Crystal; Space group; System; Method; Result; experimental value
(11-20) Ga2AlBAs4 surface; R3m; 5.8 Å film; BEEF-vdW; calculated smallest direct gap 0.272 eV; -
ZrTi3CrC5; R3m; neutral missing carbon atom (site 5 of 5), 40-atom cell; r²SCAN; "mean outward shift of the defect site's first shell of neighbours 0.103 Å; largest shift of a host atom 0.112 Å"; -
Mg2CdZnO4; Cm; -; HSE; energy of formation -1.97 eV/atom; -
ZnMoO4; -; sheet; N12; electron affinity 4.65 eV; -
V4Al5; I4/mmm; (001) surface, 5.3 Å film; r²SCAN+rVV10; surface energy 2.13 J/m2; -
Sc3Zr2Co2; C2/m; -; GGA-PBEsol; lowest optical phonon at the zone centre (negative if imaginary) 97.34 cm⁻¹; -
cubic CaSiO3 perovskite; Pm-3m; Lu substituting for Ca, 1 in 8; vdW-DF-cx; "calculated widest gap near the Fermi level 3.863 eV; calculated gap between filled and empty levels 0.000 eV"; -
zinc blende InSb; -; -; r²SCAN; bulk modulus 43 GPa; bulk modulus 47 GPa (zincblende)
ordered Ta0.25Nb0.75N; Imm2; -; r²SCAN; energy of formation -1.38 eV/atom; -
ZrTi2N3; P-3m1; hafnium-for-zirconium substitution, 1 in 8; HSE; substitution energy 0.10 eV; -
Ga7N2P5; I-4m2; -; r²SCAN; energy of formation -0.38 eV/atom; -
Zr2N2Te; P-3m1; -; GGA-PBEsol; density of states within about 0.4 eV of the Fermi level 0.133 states/eV per atom; -